Simulation summary

quadruple perovskite YCu3Fe4O12 (100) surface (Im-3), a half-occupied layer of Fe termination above 2 O by r2SCAN+U → surface energy γ 1.88 J/m²
orthorhombic perovskite LaScO3 (001) surface, 2 O termination above O by r2SCAN meta-GGA → surface energy γ 1.31 J/m²